HSE06-D3(BJ)//r2SCAN+rVV10 gives the reaction Ru(dmbd)(CO)3 → Ru(dmbd)(CO)2* + CO (Ru(dmbd)(CO)3 = tricarbonyl(2,3-dimethylbutadiene)ruthenium) on clean, unfunctionalized surface of amorphous HfO$_{2}$ (A = 1.19 nm² per cell) (remark: not checked against measurements; one patch of a glass that a learned potential made) an energy of the adsorbed products relative to the separated reactants of -0.36 eV, an energy of the separated products relative to the separated reactants of -0.36 eV and a product desorption energy of 0.00 eV.
r2SCAN+rVV10 gives the reaction Ir(acac)3 → Ir(acac)2* + acac* (Ir(acac)3 = tris(acetylacetonato)iridium) on bare Ru(0001) (1.57 nm² cell) (remark: not checked against measurements) a reaction energy to the adsorbed products relative to the separated reactants (annealed surface) of -4.25 eV.
HSE06-D3(BJ)//r2SCAN+rVV10 gives the reaction Mo(CO)6 → Mo(CO)5* + CO on α-cristobalite SiO2(101) with 4.9 NH2 per nm² (1.63 nm² cell) (remark: not checked against measurements; the slab has a lower form; the surface is metastable, as it has a lower form) an energy of the adsorbed products relative to the separated reactants of -0.15 eV, an energy of the separated products relative to the separated reactants of -0.07 eV and a product desorption energy of 0.08 eV.
rev-vdW-DF2//r2SCAN+rVV10 predicts that the reaction [C2H6N]* + RuCpEt(CO)2 → [C2H6N]Ru(C5H5)Et(CO)* + CO (RuCpEt(CO)2 = dicarbonyl(cyclopentadienyl)(ethyl)ruthenium) at a full inhibitor layer of bis(dimethylamino)dimethylsilane (bound by SiMe2(NMe2)2 → SiC4H12N* + C2H6N*; 1.1 per nm²), less one molecule per cell, on clean (100) surface of TiN (A = 1.78 nm² per cell) (remark: not checked against measurements) has an energy of the adsorbed products relative to the separated reactants of 1.31 eV and an energy of the separated products relative to the separated reactants of 1.17 eV.
rev-vdW-DF2//r2SCAN+rVV10 predicts that the reaction HfCl4 → HfCl3* + Cl* at a full inhibitor layer of (3-aminopropyl)triethoxysilane (bound by APTES → SiC7H18NO2* + C2H5O*; 1.3 per nm²) on bare W(110) (1.48 nm² cell) (remark: not checked against measurements; the inhibitors move aside, over an unknown barrier; the reference layer relaxed to a lower form) has an energy of the adsorbed products relative to the separated reactants of -1.24 eV.
r2SCAN+rVV10 predicts that the reaction C5H13O2Si* + H2 → C5H14O2Si + H* at a full inhibitor layer of trimethoxy(propyl)silane (bound by Si(nPr)(OMe)3 → SiC5H13O2* + CH2O* + ½ H2; 2.0 per nm²) on pristine Mo(110) (A = 1.54 nm² per cell) (remark: this method missed its lab check on layers' densities and losses) has an energy of the adsorbed products relative to the separated reactants of -0.69 eV, an energy of the separated products relative to the separated reactants of 1.07 eV and a product desorption energy of 1.76 eV.